Computed values

According to OFR2, La2CoNiCu2Si4 in P4mm (1 + 1 superlattice) has a density of states within about 0.4 eV of the Fermi level of 0.537 states/eV per atom.

At the PET-OMat-S (machine-learned potential) level, MnFePtNi₃ in No. 47 (2 + 2 superlattice) shows a volume of 12.3 Å³ per atom.

According to PBEsol, Cu₆InSn in No. 187 (1 + 1 superlattice) has a volume of 13.7 Å³ per atom.

At the PET-MAD-S 1.6+D3(BJ) (machine-learned potential) level, SrY₂Se₂S₂ in No. 10 (1 + 1 superlattice) shows a shear modulus (Hill average) of 31.04 GPa, a Young's modulus (Hill average) of 75.85 GPa, a highest zone-centre vibration of the computed cell of 278.2 cm⁻¹, a Poisson's ratio (Hill average) of 0.222, a longitudinal speed of sound in a polycrystal of 4.618 km/s and a transverse speed of sound in a polycrystal of 2.761 km/s.

According to HSE06, PtIn2 in Fm-3m has a formation energy of -0.63 eV per atom.

According to SevenNet-0 (machine-learned potential), BaSrNi₂Sn₂ in No. 11 (2 + 2 superlattice) has a shear modulus (Hill average) of 13.79 GPa, a Young's modulus (Hill average) of 35.74 GPa, a Poisson's ratio (Hill average) of 0.296, a longitudinal speed of sound in a polycrystal of 2.813 km/s, a transverse speed of sound in a polycrystal of 1.514 km/s and an elastic Debye temperature of 168.4 K.

At the PBEsol level, LaYAl2O6 in P4/mmm (1 + 1 superlattice) shows a mean electron effective mass of 0.49 electron masses.

At the PET-OMAD-S (machine-learned potential) level, YGaGe in No. 13 (2 + 2 superlattice) shows a formation energy of -0.63 eV per atom.

According to r2SCAN, Sr2La2CoRh in C2/m (2 + 2 superlattice) has a volume of 32.6 Å³ per atom.

At the r2SCAN-L level, TiB in Cmcm shows a computed band gap of 0.00 eV. Experiment gives TiB (Pnma) a band gap of 0 eV (a metal, no gap).

According to PBEsol, Y₃Sc₃Zn₂N₂ in No. 166 (1 + 1 superlattice) has a volume of 18.7 Å³ per atom.

According to r2SCAN, MoCrNi in No. 74 has a volume of 12.4 Å³ per atom.

At the LDA+SOC level, V₆PdPt in No. 200 (1 + 1 superlattice) shows a density of states within about 0.4 eV of the Fermi level of 1.316 states/eV per atom.

According to OFR2, Ti₂Zn₃Rh₃ in No. 166 (2 + 2 superlattice) has a density of states within about 0.4 eV of the Fermi level of 0.607 states/eV per atom.

According to r2SCAN, TaRhCu in I4mm has a formation energy of -0.30 eV per atom.

According to vdW-DF2, MgCo2Zn3SnSi in P3m1 (2 + 2 superlattice) has a computed band gap of 0.00 eV.